First-principles data

Sc$_{2}$RuZn$_{2}$ (I4/mmm), Cu$_{Zn}$ center, 1 in 10 / r²SCAN / density of states within about 0.4 eV of the Fermi level: 0.297 states/eV per atom
BaPdBiSb (P2$_{1}$/m), neutral V$_{Pd}$ center, 32-atom cell / GGA-PBEsol / density of states within about 0.4 eV of the Fermi level: 0.431 states/eV per atom
CaCuO2 (P4/mmm) / SCAN+rVV10 / density of states within about 0.4 eV of the Fermi level: 0.171 states/eV per atom
6R-tantalum diselenide, Sn$_{Ta}$ center (site 2 of 2), 1 in 8 / rVV10 / density of states within about 0.4 eV of the Fermi level: 0.502 states/eV per atom
Sc4O (Pm-3m), Hf substituting for Sc (12-fold site), 1 in 32 / HSE03 / density of states within about 0.4 eV of the Fermi level: 1.224 states/eV per atom
Ta$_{7}$Se$_{12}$ (C2/m) / optB88-vdW / density of states within about 0.4 eV of the Fermi level: 0.500 states/eV per atom
Ni$_{3}$In (Pm$\bar{3}$m), Si$_{Ni}$ center, 1 in 24 / r²SCAN / density of states within about 0.4 eV of the Fermi level: 0.799 states/eV per atom / spin polarisation near the Fermi level: -28.26 % / largest spin moment on one atom: 0.408 μB
TaCo$_{2}$Al (Fm$\bar{3}$m), Sb$_{Ta}$ center, 1 in 8 / r2SCAN+rVV10 / density of states within about 0.4 eV of the Fermi level: 0.211 states/eV per atom / spin polarisation near the Fermi level: 98.37 % / net spin moment of the cell: 16 μB / largest spin moment on one atom: 1.233 μB
epsilon-titanium monoxide, In$_{Ti}$ center (6-fold site), 1 in 18 / OFR2 / density of states within about 0.4 eV of the Fermi level: 0.166 states/eV per atom
Ti2CrSi2 (P4/mbm) / r²SCAN / density of states within about 0.4 eV of the Fermi level: 0.524 states/eV per atom / highest zone-centre vibration of the computed cell: 498.3 cm⁻¹
Hf$_{2}$TaS$_{4}$Te$_{2}$ (P3m1), vanadium replacing Ta, 1 in 4 / rVV10 (remark: doubtful) / density of states within about 0.4 eV of the Fermi level: 0.355 states/eV per atom / net spin moment of the cell: 2.763 μB / largest spin moment on one atom: 1.847 μB
ZrTiTa$_{3}$Si$_{4}$ (P2$_{1}$) / GGA-PBEsol / density of states within about 0.4 eV of the Fermi level: 0.397 states/eV per atom / energy of mixing from Ti2Ta3Si4 and Zr2Ta3Si4 in the P21/c structure: 5.165 meV/atom
ordered W$_{0.25}$Mo$_{0.75}$Fe$_{2}$ (P3m1) / r2SCAN+rVV10 / density of states within about 0.4 eV of the Fermi level: 0.788 states/eV per atom / spin polarisation near the Fermi level: -6.28 % / largest spin moment on one atom: 2.736 μB
Nb$_{5}$SiAs$_{2}$ (C2/c), neutral Nb$_{As}$ center, 32-atom cell / HSE / density of states within about 0.4 eV of the Fermi level: 0.416 states/eV per atom
VAu$_{7}$Cu$_{8}$ (I4/mmm), middle pair / GGA-PBEsol / density of states within about 0.4 eV of the Fermi level: 0.479 states/eV per atom / spin polarisation near the Fermi level: 20.71 % / largest spin moment on one atom: 1.859 μB
Zr$_{5}$Ga$_{4}$ (P6$_{3}$/mcm), Ge$_{Ga}$ center (8-fold site), 1 in 16 / r2SCAN+SOC / density of states within about 0.4 eV of the Fermi level: 0.828 states/eV per atom
gamma-titanium aluminide, Sc$_{Al}$ center, 1 in 16 / AM05 / density of states within about 0.4 eV of the Fermi level: 0.965 states/eV per atom
Pt$_{2}$Cu$_{3}$Zn$_{3}$ (Pmmm), neutral V$_{Zn}$ center (site 1 of 3), 32-atom cell / HSE / density of states within about 0.4 eV of the Fermi level: 0.218 states/eV per atom
ordered PtS$_{0.75}$Te$_{1.25}$ (P3m1), neutral V$_{S}$ center (site 2 of 3), 36-atom cell / r2SCAN+D3(BJ) / density of states within about 0.4 eV of the Fermi level: 0.365 states/eV per atom
YCu$_{11}$Zn (P$\bar{1}$), neutral V$_{Cu}$ center (next to 8 Cu and 2 Zn), 26-atom cell / r2SCAN+SOC / density of states within about 0.4 eV of the Fermi level: 0.364 states/eV per atom
PdNF (P$\bar{1}$), neutral V$_{Pd}$ center, 36-atom cell / WC / density of states within about 0.4 eV of the Fermi level: 0.270 states/eV per atom
RuNi$_{3}$Si$_{4}$ (R3), Sb$_{Si}$ center (next to 6 Ni, 1 Ru and 6 Si), 1 in 16 / GGA-PBEsol / density of states within about 0.4 eV of the Fermi level: 0.321 states/eV per atom
D022 TaPd$_{3}$, Mg$_{Pd}$ center (site 1 of 2), 1 in 27 / HSE12s / density of states within about 0.4 eV of the Fermi level: 0.304 states/eV per atom
Ta$_{7}$BiGa$_{4}$C$_{4}$ (Cm), close pair / HSE / density of states within about 0.4 eV of the Fermi level: 0.282 states/eV per atom
Ca$_{3}$IrIn$_{3}$Ge$_{2}$ (P31m) / AM05 / density of states within about 0.4 eV of the Fermi level: 0.519 states/eV per atom
Ba$_{2}$Sr$_{3}$Al$_{5}$Sn (P$\bar{6}$m2), Ga$_{Al}$ center (3-fold site), 1 in 20 / BEEF-vdW (remark: doubtful) / density of states within about 0.4 eV of the Fermi level: 0.394 states/eV per atom
Au$_{3}$In$_{4}$ (C2/m) / LDA / density of states within about 0.4 eV of the Fermi level: 0.376 states/eV per atom
Au$_{3}$In$_{4}$Sb$_{2}$ (P3m1), Zn$_{Au}$ center (next to 7 In and 1 Sb), 1 in 12 / HISS / density of states within about 0.4 eV of the Fermi level: 0.270 states/eV per atom
ScTiRh (P4/nmm), Fe$_{Rh}$ center, 1 in 8 / r²SCAN / density of states within about 0.4 eV of the Fermi level: 0.858 states/eV per atom
TaMo$_{4}$ (I4/mmm), W$_{Mo}$ center (8-fold site), 1 in 20 / HSEsol / density of states within about 0.4 eV of the Fermi level: 0.340 states/eV per atom
Y$_{6}$PtTe$_{3}$S$_{2}$ (C2/m), Cl$_{S}$ center, 1 in 8 / BEEF-vdW / density of states within about 0.4 eV of the Fermi level: 0.471 states/eV per atom
Ca$_{8}$RhAg$_{2}$ (C2/m) / GGA-PBEsol / density of states within about 0.4 eV of the Fermi level: 0.874 states/eV per atom